Computed values

Crystal	Symmetry	Case	Theory	Remark	Result
Al	Fm-3m	randomly located oxygen interstitial defects (O_i), N_defects/N_sites = 2.9/100, static ions, directional average	r2SCAN + Kubo-Greenwood on PBEsol geometries	not checked against measurements	residual resistivity 9.2 μΩ cm; residual resistivity per defect concentration 3.2 μΩ cm per % of sites
NbSi2	P6222	randomly placed Si vacancies, 5.8 per 100 lattice sites, or 9% of the Si sites, atoms at rest, averaged over directions	r2SCAN + Kubo-Greenwood on PBEsol geometries	not checked against measurements	residual resistivity 178 μΩ cm; residual resistivity per defect concentration 31 μΩ cm per % of sites
Pt2Al3	P-3m1	randomly located platinum vacancy defects (V_Pt), 6.0 defects per 100 lattice sites, i.e. 15% of the Pt sublattice, static lattice, directionally averaged	LDA + Kubo-Greenwood on PBEsol geometries	not checked against measurements; over 15% unsure, as the sampled cells differ; spin-orbit coupling, which is left out, would probably raise it	residual resistivity 57.6 μΩ cm; residual resistivity per defect concentration 9.6 μΩ cm per % of sites
Co	P6_3/mmc	randomly located carbon interstitial defects (C_i), defect-to-lattice-site ratio 12.0:100, initial spin moments aligned parallel, no thermal displacements, directional average, majority and minority spin channels as parallel resistors	r2SCAN + Kubo-Greenwood on PBEsol geometries	not checked against measurements; spin mixing could raise it; functionals differ widely on it; this functional tends to overestimate metals' moments	residual resistivity 66.7 μΩ cm; residual resistivity per defect concentration 5.6 μΩ cm per % of sites
NiSi	Pnma	random substitution of silicon by boron, 12.0 defects per 100 lattice sites, i.e. 24% of the Si sublattice, static lattice, directionally averaged	LDA + Kubo-Greenwood on PBEsol geometries	not checked against measurements; the extrapolation to zero broadening is over 20% unsure; a cell changed shape, which a film might not allow	residual resistivity 25.8 μΩ cm; residual resistivity per defect concentration 2.2 μΩ cm per % of sites
Mo	Im-3m	randomly located carbon interstitial defects (C_i), N_defects/N_sites = 3.0/100, static ions, directional average	PBEsol + Kubo-Greenwood	not checked against measurements	residual resistivity 17.5 μΩ cm; residual resistivity per defect concentration 5.8 μΩ cm per % of sites
TiSi2	Fddd	randomly located nitrogen interstitial defects (N_i), N_defects/N_sites = 11.9/100, static ions, directional average	PBEsol + Kubo-Greenwood	not checked against measurements; a cell changed shape, which a film might not allow	residual resistivity 162 μΩ cm; residual resistivity per defect concentration 14 μΩ cm per % of sites
amorphous-phase Ru60W15N25	-	melt-quenched, static structure	LDA + Kubo-Greenwood on PBEsol geometries	the same calculation in r2SCAN missed its lab check on glasses; a learned potential made the glass	residual resistivity 137 μΩ cm